DFT results

formula & symmetry & case & method & remark & step-induced dipole moment μ per edge repeat (μ > 0 lowers the work function) [D] \\
\hline
Co & P6$_{3}$/mmc & [0001]-oriented step edge on the (10-10) face, (2-1-10) vicinal slab, no reconstruction, step height 1 layer, terrace width 3.7 Å, short first interlayer spacing on the terrace, lowest-energy step-edge termination (PBEsol), minimum coordination number 7 at Co & LDA on rescaled PBEsol geometries & such dipoles came out smaller than the few measured ones & 0.143 \\